Relaxed structures from a DFT study of the reaction O-La(iPrCp)2* + H2O + H2O → O-La(iPrCp)(OH)* + iPrCpH + H2O (co-reactant's ligand exchange; following O-H* + La(iPrCp)3 → O-La(iPrCp)2* + iPrCpH; the grafted La is bonded to two O and two OH of the surface) on α-cristobalite SiO2(101) with 4.9 single silanols per nm²

They can include metastable forms, forms that only their symmetry keeps from distorting, and reference structures, such as a clean host or a free molecule. Many lattices were held, and may come from another functional. Learned potentials proposed many of the starting structures, and made any amorphous part.

A slab (16 C, 41 H, 1 La, 66 O and 32 Si atoms), relaxed in r2SCAN+rVV10 with the first 40 atoms held:
156
Lattice="12.8567 0 0 -2.0524 12.6918 0 0 0 27.5" pbc="T T F"
H 7.08 2.814 6
H 3.353 5.987 6
H -0.375 9.16 6
H 8.755 12.333 6
H 1.73 0.184 6.474
H 10.859 3.357 6.474
H 7.132 6.53 6.474
H 3.405 9.703 6.474
O 5.86 1.102 7.332
O 2.133 4.275 7.332
O 11.262 7.448 7.332
O 7.535 10.621 7.332
Si 6.589 2.542 7.355
Si 2.862 5.715 7.355
Si -0.866 8.888 7.355
Si 8.264 12.061 7.355
Si 2.254 0.294 7.843
O 9.266 0.518 7.774
Si 11.383 3.467 7.843
O 5.539 3.691 7.774
Si 7.656 6.64 7.843
O 1.812 6.864 7.774
Si 3.929 9.813 7.843
O 10.942 10.037 7.774
O 0 2.816 7.898
O 9.129 5.989 7.898
O 5.402 9.162 7.898
O 1.675 12.335 7.898
Si 5.232 0.017 8.345
O 2.383 1.84 8.29
Si 1.505 3.19 8.345
O 11.512 5.013 8.29
Si 10.634 6.363 8.345
O 7.785 8.186 8.29
Si 6.907 9.536 8.345
O 4.058 11.358 8.29
O 7.806 2.577 8.414
O 4.078 5.75 8.414
O 0.351 8.923 8.414
O 9.48 12.096 8.414
Si 9.103 1.721 8.847
Si 5.38 4.893 8.849
Si 10.774 11.239 8.846
O 10.41 2.671 8.866
O 6.68 5.852 8.866
Si 1.647 8.066 8.856
O 2.957 9.013 8.869
O -0.772 12.185 8.871
O 1.572 3.803 9.838
O 10.672 7.015 9.82
O 6.986 10.17 9.829
O 5.237 0.585 9.864
O 8.863 1.16 10.335
O 5.209 4.308 10.344
O 10.504 10.661 10.329
O 1.42 7.504 10.356
O 0.183 2.053 11.207
O 9.289 5.245 11.172
O 5.493 8.505 11.16
Si 0.94 3.484 11.287
Si 10.034 6.678 11.254
Si 6.284 9.92 11.253
Si 4.663 0.341 11.359
O 1.817 11.619 11.407
O -0.121 4.659 11.629
O 8.954 7.822 11.64
O 5.306 11.134 11.603
O 3.658 1.557 11.723
Si 9.427 1.319 11.842
Si 11.053 10.787 11.841
O 10.903 0.672 11.916
Si 5.714 4.529 11.866
Si 1.914 7.647 11.891
O -0.337 10.134 11.922
O 3.407 7.032 12.031
O 7.189 3.924 12.106
O 5.815 6.107 12.223
Si 12.422 1.043 12.318
O 9.571 2.872 12.278
Si 8.746 4.254 12.344
Si 4.941 7.459 12.258
O -1.68 12.326 12.325
O 2.08 3.497 12.433
O 11.201 6.691 12.372
O 2.012 9.182 12.383
O 7.42 9.849 12.429
Si 1.143 10.553 12.43
O 5.847 0.36 12.46
Si 8.76 8.981 12.741
O 8.437 0.54 12.834
Si 3.451 2.72 12.837
O 4.678 3.774 12.839
Si -0.356 5.798 12.753
O 0.923 6.787 12.841
O 10.037 9.959 12.803
Si 5.129 12.194 12.841
O 5.161 8.237 13.685
O 12.547 1.777 13.759
O 8.965 5.004 13.781
O 0.992 11.145 13.924
H 8.644 12.066 14.017
H 9.867 4.961 14.135
O -0.729 5.083 14.17
O 8.428 8.304 14.202
O 5.022 11.447 14.238
O 3.404 2.132 14.343
H -0.431 4.169 14.277
H 8.531 7.342 14.26
H 0.164 1.24 14.43
H 4.601 7.971 14.432
H 1.758 11.565 14.45
H 2.656 1.577 14.648
H -0.189 12.242 14.677
H 6.6 6.286 14.914
H 4.691 0.586 15.043
H 3.632 12.063 15.018
C 8.465 11.83 15.056
O 1.489 0.321 15.166
H 4.127 6.258 15.245
O 2.739 12.357 15.333
H 6.039 4.674 15.36
La 6.417 9.951 15.407
H 9.874 10.15 15.44
H 8.926 0.589 15.616
C 6.143 5.702 15.719
H 3.064 8.664 15.753
C 9.101 10.812 15.807
C 7.533 12.472 15.901
H 1.408 0.036 16.082
C 4.788 6.277 16.13
C 3.931 8.728 16.405
H 6.834 5.689 16.568
C 4.871 7.695 16.643
H 3.991 4.362 16.783
C 8.554 10.8 17.11
C 4.121 5.375 17.176
H 8.878 8.051 17.188
H 10.497 8.755 17.224
C 4.261 9.841 17.216
C 7.583 11.837 17.159
H 3.718 10.776 17.258
H 3.143 5.767 17.465
C 5.798 8.189 17.597
C 9.586 8.608 17.811
H 6.623 7.633 18.027
C 5.402 9.495 17.968
H 6.997 12.109 18.028
H 4.742 5.321 18.075
C 9.006 9.947 18.265
H 10.929 10.913 18.528
H 9.845 7.984 18.671
H 5.885 10.116 18.709
H 8.134 9.743 18.902
C 10.031 10.703 19.119
H 9.627 11.656 19.467
H 10.331 10.114 19.99

A slab (16 C, 37 H, 1 La, 64 O and 32 Si atoms), relaxed in r2SCAN+rVV10 with the first 40 atoms held:
150
Lattice="12.8567 0 0 -2.0524 12.6918 0 0 0 27.5" pbc="T T F"
H 7.08 2.814 6
H 3.353 5.987 6
H -0.375 9.16 6
H 8.755 12.333 6
H 1.73 0.184 6.474
H 10.859 3.357 6.474
H 7.132 6.53 6.474
H 3.405 9.703 6.474
O 5.86 1.102 7.332
O 2.133 4.275 7.332
O 11.262 7.448 7.332
O 7.535 10.621 7.332
Si 6.589 2.542 7.355
Si 2.862 5.715 7.355
Si -0.866 8.888 7.355
Si 8.264 12.061 7.355
Si 2.254 0.294 7.843
O 9.266 0.518 7.774
Si 11.383 3.467 7.843
O 5.539 3.691 7.774
Si 7.656 6.64 7.843
O 1.812 6.864 7.774
Si 3.929 9.813 7.843
O 10.942 10.037 7.774
O 0 2.816 7.898
O 9.129 5.989 7.898
O 5.402 9.162 7.898
O 1.675 12.335 7.898
Si 5.232 0.017 8.345
O 2.383 1.84 8.29
Si 1.505 3.19 8.345
O 11.512 5.013 8.29
Si 10.634 6.363 8.345
O 7.785 8.186 8.29
Si 6.907 9.536 8.345
O 4.058 11.358 8.29
O 7.806 2.577 8.414
O 4.078 5.75 8.414
O 0.351 8.923 8.414
O 9.48 12.096 8.414
Si 9.1 1.721 8.847
Si 5.38 4.892 8.85
Si 1.647 8.065 8.848
O 10.411 2.668 8.867
O 6.68 5.852 8.866
O 2.956 9.013 8.868
Si 10.781 11.239 8.856
O -0.774 12.196 8.867
O 5.249 0.632 9.839
O 1.528 3.783 9.848
O 10.659 7.016 9.821
O 6.983 10.174 9.826
O 8.837 1.16 10.33
O 5.204 4.309 10.345
O 1.411 7.478 10.335
O 10.602 10.669 10.36
O 9.279 5.268 11.201
O 5.469 8.529 11.157
Si 6.256 9.948 11.242
Si 4.614 0.378 11.303
Si 0.913 3.539 11.319
Si 10.014 6.707 11.261
O 1.736 11.669 11.263
O 0.119 2.128 11.351
O -0.112 4.748 11.642
O 8.934 7.858 11.633
O 5.275 11.17 11.553
O 3.617 1.604 11.656
Si 9.36 1.319 11.849
O 10.831 0.654 11.938
Si 5.698 4.541 11.869
Si 1.922 7.671 11.857
Si 11.062 10.838 11.906
O 3.399 7.029 12.018
O 7.172 3.937 12.118
O 5.809 6.121 12.208
Si 4.93 7.469 12.248
O -0.319 10.242 12.162
O 9.536 2.873 12.278
O 2.061 9.228 12.25
O 5.755 0.346 12.439
Si 12.327 1.071 12.388
O 2.08 3.568 12.434
Si 8.728 4.265 12.361
O 11.178 6.75 12.382
O 7.388 9.882 12.423
Si 1.236 10.615 12.394
O -1.737 12.383 12.366
Si 8.729 9.015 12.737
O 8.34 0.563 12.831
Si 3.428 2.736 12.806
O 4.654 3.795 12.841
Si -0.362 5.886 12.765
O 0.909 6.887 12.847
O 10.005 9.994 12.807
Si 5.044 12.193 12.822
O 5.139 8.234 13.681
O 8.949 4.999 13.805
O 12.37 1.773 13.856
O 1.463 11.251 13.874
H 8.497 12.078 13.953
H 9.852 4.966 14.155
O -0.724 5.198 14.197
O 8.39 8.343 14.197
H 2.383 11.291 14.178
O 4.906 11.39 14.176
O 3.32 2.087 14.281
H 8.517 7.386 14.274
H 3.082 1.157 14.35
H -0.311 4.348 14.394
H 4.595 7.941 14.432
H 11.975 1.261 14.576
H 6.546 6.289 14.981
C 8.338 11.901 15.008
H 4.051 6.276 15.199
H 5.942 4.683 15.396
La 6.298 9.998 15.376
H 8.763 0.647 15.515
H 9.761 10.247 15.451
H 2.947 8.669 15.7
C 6.042 5.709 15.761
C 8.976 10.906 15.792
C 7.387 12.554 15.828
C 4.677 6.3 16.109
C 3.808 8.748 16.36
H 6.691 5.687 16.642
C 4.755 7.723 16.611
H 3.841 4.398 16.754
C 3.956 5.417 17.136
C 8.414 10.922 17.087
C 7.431 11.948 17.101
H 8.814 8.186 17.208
C 4.122 9.865 17.167
H 3.573 10.798 17.204
H 10.413 8.937 17.288
H 2.968 5.817 17.371
C 5.671 8.231 17.568
C 9.486 8.77 17.846
C 5.263 9.537 17.927
H 6.5 7.687 18.006
H 6.83 12.232 17.956
H 4.533 5.376 18.065
C 8.856 10.097 18.266
H 10.733 11.138 18.57
H 9.733 8.164 18.722
H 5.734 10.167 18.669
H 7.971 9.874 18.879
C 9.832 10.894 19.14
H 9.383 11.832 19.475
H 10.13 10.318 20.022

A slab (8 C, 27 H, 1 La, 65 O and 32 Si atoms), relaxed in r2SCAN+rVV10 with the first 40 atoms held:
133
Lattice="12.8567 0 0 -2.0524 12.6918 0 0 0 27.5" pbc="T T F"
H 7.08 2.814 6
H 3.353 5.987 6
H -0.375 9.16 6
H 8.755 12.333 6
H 1.73 0.184 6.474
H 10.859 3.357 6.474
H 7.132 6.53 6.474
H 3.405 9.703 6.474
O 5.86 1.102 7.332
O 2.133 4.275 7.332
O 11.262 7.448 7.332
O 7.535 10.621 7.332
Si 6.589 2.542 7.355
Si 2.862 5.715 7.355
Si -0.866 8.888 7.355
Si 8.264 12.061 7.355
Si 2.254 0.295 7.843
O 9.267 0.518 7.773
Si 11.383 3.467 7.843
O 5.539 3.691 7.773
Si 7.656 6.64 7.843
O 1.812 6.864 7.773
Si 3.929 9.813 7.843
O 10.941 10.037 7.773
O 0 2.816 7.898
O 9.129 5.989 7.898
O 5.402 9.162 7.898
O 1.675 12.335 7.898
Si 5.232 0.017 8.345
O 2.383 1.84 8.29
Si 1.505 3.19 8.345
O 11.512 5.013 8.29
Si 10.634 6.363 8.345
O 7.785 8.186 8.29
Si 6.907 9.536 8.345
O 4.058 11.358 8.29
O 7.806 2.577 8.414
O 4.078 5.75 8.414
O 0.351 8.923 8.414
O 9.481 12.096 8.414
Si 1.645 8.064 8.847
Si 9.106 1.72 8.857
O 10.408 2.677 8.862
Si 5.379 4.891 8.85
O 6.677 5.852 8.866
O 2.956 9.011 8.869
Si 10.784 11.239 8.854
O -0.774 12.198 8.864
O 5.248 0.647 9.829
O 1.526 3.831 9.824
O 10.635 7.021 9.82
O 6.947 10.152 9.837
O 5.19 4.306 10.345
O 1.391 7.473 10.329
O 8.921 1.159 10.357
O 10.624 10.663 10.357
O 0.037 2.179 11.23
O 9.149 5.372 11.219
Si 4.584 0.41 11.279
Si 0.836 3.587 11.256
Si 9.954 6.777 11.256
O 5.381 8.595 11.258
Si 6.213 9.994 11.261
O 1.726 11.69 11.254
O 5.268 11.255 11.539
O 3.565 1.635 11.587
O -0.182 4.801 11.575
O 8.938 7.985 11.614
Si 9.357 1.389 11.904
Si 5.638 4.545 11.883
Si 1.873 7.676 11.856
Si 11.073 10.896 11.899
O 3.34 7.018 12.037
O 10.83 0.775 12.165
O 7.107 3.96 12.179
O 5.739 6.13 12.212
O 2.034 9.235 12.225
O -0.32 10.298 12.214
O 9.498 2.967 12.251
Si 4.861 7.476 12.294
O -1.697 12.465 12.265
O 5.711 0.429 12.427
Si 12.377 1.149 12.379
O 1.985 3.599 12.396
Si 8.66 4.336 12.377
O 11.114 6.781 12.384
O 7.344 9.928 12.441
Si 1.248 10.64 12.401
Si 3.323 2.749 12.737
Si -0.429 5.904 12.735
Si 8.728 9.119 12.749
O 8.285 0.655 12.845
O 4.571 3.781 12.83
O 0.841 6.905 12.837
O 9.985 10.118 12.814
Si 5.004 12.272 12.815
O -0.235 1.84 13.84
O 8.905 5.055 13.824
O 5.049 8.164 13.773
O 1.565 11.271 13.867
O -0.786 5.162 14.141
H 2.501 11.257 14.133
O 4.816 11.447 14.15
H 0.675 1.796 14.17
O 2.99 2.036 14.164
H 9.814 5.014 14.16
O 8.416 8.413 14.198
H -0.449 4.267 14.272
H 8.565 7.46 14.27
H 3.43 1.2 14.359
H 4.713 7.665 14.535
H 6.571 6.217 14.936
H 8.78 11.914 15.115
La 6.347 10.015 15.2
O 8.047 11.301 15.192
H 5.836 4.677 15.394
H 4.115 6.441 15.578
C 6.117 5.667 15.766
C 4.908 6.393 16.352
H 6.886 5.525 16.53
H 3.269 8.835 16.552
C 5.219 7.791 16.832
C 4.29 8.856 16.92
H 4.011 4.57 17.139
C 4.295 5.566 17.491
C 6.415 8.226 17.46
H 7.319 7.641 17.583
C 4.898 9.93 17.609
H 4.435 10.881 17.842
H 3.412 6.06 17.901
C 6.212 9.537 17.949
H 5.025 5.454 18.298
H 6.94 10.134 18.484

A slab (8 C, 27 H, 1 La, 65 O and 32 Si atoms), relaxed in r2SCAN+rVV10 with the first 40 atoms held:
133
Lattice="12.8567 0 0 -2.0524 12.6918 0 0 0 27.5" pbc="T T F"
H 7.08 2.814 6
H 3.353 5.987 6
H -0.375 9.16 6
H 8.755 12.333 6
H 1.73 0.184 6.474
H 10.859 3.357 6.474
H 7.132 6.53 6.474
H 3.405 9.703 6.474
O 5.86 1.102 7.332
O 2.133 4.275 7.332
O 11.262 7.448 7.332
O 7.535 10.621 7.332
Si 6.589 2.542 7.355
Si 2.862 5.715 7.355
Si -0.866 8.888 7.355
Si 8.264 12.061 7.355
Si 2.254 0.295 7.843
O 9.267 0.518 7.773
Si 11.383 3.467 7.843
O 5.539 3.691 7.773
Si 7.656 6.64 7.843
O 1.812 6.864 7.773
Si 3.929 9.813 7.843
O 10.941 10.037 7.773
O 0 2.816 7.898
O 9.129 5.989 7.898
O 5.402 9.162 7.898
O 1.675 12.335 7.898
Si 5.232 0.017 8.345
O 2.383 1.84 8.29
Si 1.505 3.19 8.345
O 11.512 5.013 8.29
Si 10.634 6.363 8.345
O 7.785 8.186 8.29
Si 6.907 9.536 8.345
O 4.058 11.358 8.29
O 7.806 2.577 8.414
O 4.078 5.75 8.414
O 0.351 8.923 8.414
O 9.481 12.096 8.414
Si 9.1 1.72 8.849
Si 5.38 4.891 8.848
Si 1.646 8.065 8.849
O 10.41 2.669 8.865
O 6.678 5.854 8.866
O 2.957 9.012 8.868
Si 10.782 11.24 8.856
O -0.774 12.196 8.865
O 5.254 0.643 9.832
O 1.531 3.789 9.844
O 10.657 7.02 9.819
O 6.966 10.151 9.837
O 8.846 1.157 10.334
O 5.205 4.301 10.34
O 1.404 7.481 10.336
O 10.608 10.681 10.364
O 9.238 5.306 11.198
O 5.413 8.572 11.241
O 1.754 11.67 11.25
Si 4.612 0.391 11.291
O 0.098 2.143 11.328
Si 0.901 3.548 11.309
Si 9.998 6.732 11.256
Si 6.245 9.967 11.262
O 3.598 1.607 11.632
O -0.119 4.764 11.623
O 8.946 7.908 11.623
O 5.298 11.219 11.56
Si 9.359 1.337 11.857
Si 5.688 4.536 11.867
Si 1.906 7.672 11.86
Si 11.072 10.865 11.908
O 10.822 0.66 11.969
O 3.374 7.011 12.023
O 7.162 3.941 12.131
O 9.544 2.902 12.246
O 5.793 6.121 12.195
O 2.06 9.23 12.247
O -0.307 10.272 12.165
Si 4.899 7.455 12.281
O 5.747 0.384 12.431
Si 12.321 1.089 12.379
O 2.061 3.567 12.432
Si 8.719 4.282 12.354
O 11.16 6.753 12.381
O 7.378 9.88 12.442
Si 1.252 10.627 12.389
O -1.725 12.414 12.362
Si 8.749 9.05 12.75
O 8.325 0.619 12.849
Si 3.409 2.73 12.791
O 4.635 3.791 12.83
Si -0.38 5.889 12.756
O 0.884 6.899 12.848
O 10.02 10.031 12.817
Si 5.039 12.242 12.828
O 12.384 1.826 13.834
O 8.952 5.006 13.801
O 5.087 8.141 13.763
O 1.499 11.278 13.861
H 9.862 4.981 14.136
O -0.742 5.177 14.176
H 8.548 7.382 14.249
O 8.439 8.342 14.199
H 2.422 11.302 14.161
O 4.89 11.433 14.178
H 3.194 1.104 14.309
O 3.285 2.061 14.256
H -0.346 4.312 14.343
H 4.743 7.637 14.518
H 11.976 1.357 14.569
H 6.572 6.163 14.918
La 6.394 9.979 15.195
O 8.23 11.136 15.232
H 5.807 4.641 15.388
H 9.18 11.123 15.366
H 4.127 6.443 15.576
C 6.113 5.625 15.753
C 4.923 6.379 16.345
H 6.884 5.472 16.513
H 3.336 8.852 16.583
C 5.269 7.769 16.825
C 4.361 8.85 16.94
H 3.998 4.574 17.139
C 6.481 8.172 17.443
C 4.298 5.566 17.488
H 7.375 7.569 17.546
C 5.001 9.905 17.629
H 3.425 6.076 17.898
C 6.312 9.481 17.947
H 4.559 10.862 17.877
H 5.028 5.446 18.294
H 7.058 10.059 18.479

A slab (8 C, 27 H, 1 La, 65 O and 32 Si atoms), relaxed in r2SCAN+rVV10 with the first 40 atoms held:
133
Lattice="12.8567 0 0 -2.0524 12.6918 0 0 0 27.5" pbc="T T F"
H 7.08 2.814 6
H 3.353 5.987 6
H -0.375 9.16 6
H 8.755 12.333 6
H 1.73 0.184 6.474
H 10.859 3.357 6.474
H 7.132 6.53 6.474
H 3.405 9.703 6.474
O 5.86 1.102 7.332
O 2.133 4.275 7.332
O 11.262 7.448 7.332
O 7.535 10.621 7.332
Si 6.589 2.542 7.355
Si 2.862 5.715 7.355
Si -0.866 8.888 7.355
Si 8.264 12.061 7.355
Si 2.254 0.295 7.843
O 9.267 0.518 7.773
Si 11.383 3.467 7.843
O 5.539 3.691 7.773
Si 7.656 6.64 7.843
O 1.812 6.864 7.773
Si 3.929 9.813 7.843
O 10.941 10.037 7.773
O 0 2.816 7.898
O 9.129 5.989 7.898
O 5.402 9.162 7.898
O 1.675 12.335 7.898
Si 5.232 0.017 8.345
O 2.383 1.84 8.29
Si 1.505 3.19 8.345
O 11.512 5.013 8.29
Si 10.634 6.363 8.345
O 7.785 8.186 8.29
Si 6.907 9.536 8.345
O 4.058 11.358 8.29
O 7.806 2.577 8.414
O 4.078 5.75 8.414
O 0.351 8.923 8.414
O 9.481 12.096 8.414
Si 9.1 1.72 8.849
Si 5.38 4.891 8.848
Si 1.646 8.065 8.849
O 10.41 2.669 8.865
O 6.678 5.854 8.866
O 2.957 9.012 8.868
Si 10.782 11.24 8.855
O -0.774 12.197 8.865
O 5.253 0.646 9.831
O 1.53 3.788 9.845
O 10.658 7.022 9.818
O 6.966 10.151 9.837
O 8.845 1.155 10.333
O 5.207 4.302 10.341
O 1.405 7.481 10.336
O 10.611 10.678 10.363
O 9.241 5.304 11.196
O 5.416 8.572 11.244
O 1.757 11.671 11.249
Si 4.613 0.393 11.291
O 0.101 2.143 11.337
Si 0.903 3.549 11.311
Si 10 6.732 11.255
Si 6.247 9.968 11.262
O 3.599 1.609 11.634
O -0.118 4.764 11.626
O 8.944 7.905 11.623
O 5.299 11.218 11.562
Si 9.362 1.335 11.854
Si 5.691 4.536 11.867
Si 1.91 7.673 11.859
Si 11.077 10.862 11.905
O 10.825 0.657 11.962
O 3.377 7.011 12.024
O 7.166 3.941 12.129
O 9.549 2.9 12.243
O 5.796 6.121 12.199
O 2.065 9.23 12.246
O -0.303 10.27 12.163
Si 4.901 7.455 12.284
O 5.75 0.388 12.429
Si 12.322 1.084 12.38
O 2.065 3.572 12.432
Si 8.723 4.28 12.352
O 11.161 6.754 12.381
O 7.383 9.881 12.44
Si 1.256 10.627 12.388
O -1.721 12.41 12.359
Si 8.753 9.049 12.748
O 8.329 0.619 12.848
Si 3.412 2.732 12.793
O 4.64 3.791 12.832
Si -0.378 5.892 12.756
O 0.886 6.9 12.847
O 10.026 10.026 12.814
Si 5.041 12.245 12.827
O 12.378 1.81 13.841
O 8.958 5.003 13.799
O 5.09 8.141 13.767
O 1.502 11.278 13.86
H 9.867 4.975 14.136
O -0.739 5.184 14.179
O 8.444 8.348 14.2
H 2.425 11.305 14.159
O 4.89 11.439 14.178
H 3.184 1.108 14.308
O 3.284 2.064 14.258
H 8.555 7.387 14.255
H -0.333 4.327 14.354
H 4.756 7.631 14.523
H 11.955 1.338 14.566
H 6.613 6.194 14.91
La 6.41 9.995 15.184
O 8.243 11.162 15.211
H 9.192 11.134 15.347
H 5.881 4.665 15.408
H 4.184 6.452 15.617
C 6.181 5.657 15.759
C 4.995 6.398 16.372
H 6.971 5.518 16.503
H 3.378 8.847 16.595
C 5.328 7.796 16.84
C 4.404 8.864 16.948
H 4.103 4.584 17.185
C 4.4 5.58 17.527
C 6.536 8.224 17.45
H 7.439 7.635 17.556
C 5.03 9.935 17.625
C 6.349 9.535 17.941
H 4.576 10.89 17.862
H 3.528 6.082 17.952
H 5.145 5.468 18.32
H 7.088 10.13 18.464

A slab (8 C, 27 H, 1 La, 65 O and 32 Si atoms), relaxed in r2SCAN+rVV10 with the first 40 atoms held:
133
Lattice="12.8567 0 0 -2.0524 12.6918 0 0 0 27.5" pbc="T T F"
H 7.08 2.814 6
H 3.353 5.987 6
H -0.375 9.16 6
H 8.755 12.333 6
H 1.73 0.184 6.474
H 10.859 3.357 6.474
H 7.132 6.53 6.474
H 3.405 9.703 6.474
O 5.86 1.102 7.332
O 2.133 4.275 7.332
O 11.262 7.448 7.332
O 7.535 10.621 7.332
Si 6.589 2.542 7.355
Si 2.862 5.715 7.355
Si -0.866 8.888 7.355
Si 8.264 12.061 7.355
Si 2.254 0.294 7.843
O 9.266 0.518 7.774
Si 11.383 3.467 7.843
O 5.539 3.691 7.774
Si 7.656 6.64 7.843
O 1.812 6.864 7.774
Si 3.929 9.813 7.843
O 10.942 10.037 7.774
O 0 2.816 7.898
O 9.129 5.989 7.898
O 5.402 9.162 7.898
O 1.675 12.335 7.898
Si 5.232 0.017 8.345
O 2.383 1.84 8.29
Si 1.505 3.19 8.345
O 11.512 5.013 8.29
Si 10.634 6.363 8.345
O 7.785 8.186 8.29
Si 6.907 9.536 8.345
O 4.058 11.358 8.29
O 7.806 2.577 8.414
O 4.078 5.75 8.414
O 0.351 8.923 8.414
O 9.48 12.096 8.414
Si 9.101 1.721 8.848
O 10.41 2.669 8.866
Si 5.379 4.892 8.852
O 6.68 5.851 8.866
Si 1.648 8.064 8.853
O 2.956 9.014 8.867
Si 10.782 11.242 8.852
O -0.773 12.196 8.867
O 5.257 0.643 9.832
O 1.53 3.796 9.841
O 10.657 7.017 9.82
O 6.963 10.134 9.844
O 8.854 1.156 10.333
O 5.193 4.316 10.347
O 1.421 7.484 10.344
O 10.597 10.682 10.359
O 9.231 5.301 11.199
O 1.745 11.665 11.235
Si 4.602 0.385 11.284
O 0.081 2.159 11.316
Si 0.897 3.56 11.305
Si 9.995 6.724 11.255
O 5.433 8.54 11.277
Si 6.233 9.948 11.266
O 5.281 11.203 11.542
O 3.583 1.596 11.622
O -0.118 4.779 11.621
O 8.936 7.904 11.609
Si 9.357 1.34 11.857
Si 5.673 4.529 11.879
Si 1.915 7.679 11.874
Si 11.067 10.877 11.897
O 10.824 0.671 11.994
O 7.151 3.926 12.113
O 3.378 7.025 12.065
O -0.321 10.269 12.152
O 9.531 2.901 12.259
O 5.78 6.1 12.254
O 2.053 9.24 12.255
O -1.725 12.425 12.35
O 5.737 0.37 12.429
Si 12.331 1.108 12.382
O 2.056 3.562 12.428
Si 8.7 4.281 12.354
O 11.147 6.755 12.387
Si 4.906 7.451 12.36
O 7.386 9.917 12.445
Si 1.237 10.63 12.379
Si 8.748 9.054 12.717
O 8.325 0.597 12.838
Si 3.396 2.713 12.789
O 4.631 3.758 12.832
Si -0.384 5.899 12.759
O 0.872 6.915 12.849
O 10.003 10.052 12.808
Si 5.03 12.226 12.808
O 12.421 1.838 13.835
O 8.918 5.008 13.801
O 5.128 8.168 13.795
O 1.459 11.302 13.847
H 9.822 4.978 14.15
O 3.258 2.025 14.243
O -0.745 5.183 14.176
O 8.439 8.398 14.19
H 2.372 11.306 14.171
O 4.902 11.41 14.157
H 3.146 1.069 14.28
H -0.344 4.322 14.348
H 8.498 7.436 14.279
H 8.607 12.346 14.256
H 12.102 1.337 14.596
H 4.969 7.854 14.733
La 6.418 10.016 15.187
C 8.371 12.037 15.267
H 9.816 10.377 15.619
H 8.687 0.641 15.781
C 8.976 10.963 15.969
C 7.314 12.537 16.058
O 5.352 8.378 16.292
H 9.657 8.367 17.01
H 5.051 7.913 17.074
C 8.293 10.79 17.194
C 7.263 11.764 17.24
H 7.937 8.01 17.257
C 8.843 8.39 17.741
H 6.571 11.899 18.064
C 8.638 9.808 18.281
H 10.748 10.302 18.378
H 9.102 7.699 18.548
H 7.796 9.786 18.986
C 9.882 10.273 19.047
H 9.74 11.277 19.452
H 10.113 9.593 19.872

A slab (8 C, 27 H, 1 La, 65 O and 32 Si atoms), relaxed in r2SCAN+rVV10 with the first 40 atoms held:
133
Lattice="12.8567 0 0 -2.0524 12.6918 0 0 0 27.5" pbc="T T F"
H 7.08 2.814 6
H 3.353 5.987 6
H -0.375 9.16 6
H 8.755 12.333 6
H 1.73 0.184 6.474
H 10.859 3.357 6.474
H 7.132 6.53 6.474
H 3.405 9.703 6.474
O 5.86 1.102 7.332
O 2.133 4.275 7.332
O 11.262 7.448 7.332
O 7.535 10.621 7.332
Si 6.589 2.542 7.355
Si 2.862 5.715 7.355
Si -0.866 8.888 7.355
Si 8.264 12.061 7.355
Si 2.254 0.295 7.843
O 9.267 0.518 7.773
Si 11.383 3.467 7.843
O 5.539 3.691 7.773
Si 7.656 6.64 7.843
O 1.812 6.864 7.773
Si 3.929 9.813 7.843
O 10.941 10.037 7.773
O 0 2.816 7.898
O 9.129 5.989 7.898
O 5.402 9.162 7.898
O 1.675 12.335 7.898
Si 5.232 0.017 8.345
O 2.383 1.84 8.29
Si 1.505 3.19 8.345
O 11.512 5.013 8.29
Si 10.634 6.363 8.345
O 7.785 8.186 8.29
Si 6.907 9.536 8.345
O 4.058 11.358 8.29
O 7.806 2.577 8.414
O 4.078 5.75 8.414
O 0.351 8.923 8.414
O 9.481 12.096 8.414
Si 9.102 1.722 8.846
O 10.41 2.671 8.865
Si 5.379 4.892 8.851
O 6.68 5.851 8.865
Si 1.648 8.064 8.853
O 2.956 9.015 8.866
Si 10.782 11.241 8.85
O -0.774 12.196 8.866
O 5.255 0.64 9.834
O 1.522 3.79 9.844
O 10.659 7.018 9.819
O 6.963 10.135 9.844
O 8.86 1.156 10.332
O 5.195 4.318 10.347
O 1.426 7.484 10.344
O 10.593 10.676 10.354
O 9.234 5.299 11.193
O 1.738 11.666 11.234
Si 4.599 0.384 11.286
O 0.076 2.156 11.331
Si 0.892 3.556 11.31
Si 9.995 6.723 11.252
O 5.435 8.544 11.281
Si 6.235 9.952 11.266
O 5.285 11.208 11.544
O 3.584 1.598 11.622
O -0.122 4.776 11.627
O 8.93 7.898 11.603
Si 9.356 1.344 11.857
Si 5.676 4.532 11.879
Si 1.92 7.679 11.874
Si 11.069 10.867 11.889
O 10.818 0.667 12.008
O 7.154 3.926 12.111
O 3.385 7.027 12.066
O -0.321 10.257 12.138
O 9.537 2.904 12.257
O 5.787 6.103 12.255
O 2.057 9.241 12.256
O -1.725 12.414 12.341
O 5.728 0.36 12.436
Si 12.329 1.096 12.391
O 2.055 3.563 12.428
Si 8.703 4.282 12.351
O 11.146 6.758 12.384
Si 4.912 7.454 12.365
O 7.393 9.922 12.441
Si 1.234 10.626 12.376
Si 8.749 9.05 12.709
O 8.311 0.615 12.832
Si 3.398 2.716 12.788
O 4.632 3.763 12.831
Si -0.384 5.903 12.76
O 0.875 6.913 12.846
O 10.012 10.037 12.801
Si 5.029 12.229 12.812
O 8.919 5.016 13.795
O 5.134 8.169 13.8
O 1.437 11.299 13.845
O 12.428 1.809 13.851
H 9.823 4.992 14.145
O 3.268 2.033 14.245
O -0.752 5.198 14.182
O 8.442 8.392 14.183
H 2.346 11.321 14.177
O 4.921 11.41 14.16
H 3.107 1.084 14.284
H 8.453 7.426 14.25
H 10.312 0.025 14.388
H -0.33 4.353 14.378
H 12.093 1.312 14.609
H 5.045 7.828 14.738
La 6.454 10.024 15.182
H 9.836 10.728 15.292
C 8.189 12.232 15.354
C 8.988 11.153 15.812
H 8.461 0.53 16.248
O 5.497 8.319 16.283
H 9.876 8.423 16.344
C 7.193 12.479 16.321
H 5.267 7.823 17.071
H 11.038 9.54 17.067
C 8.49 10.726 17.065
C 10.194 8.877 17.286
C 7.371 11.546 17.368
H 10.557 8.083 17.943
C 9.062 9.652 17.956
H 8.26 8.937 18.199
H 6.771 11.483 18.269
H 10.355 10.972 19.086
C 9.547 10.259 19.277
H 8.745 10.793 19.791
H 9.928 9.481 19.947
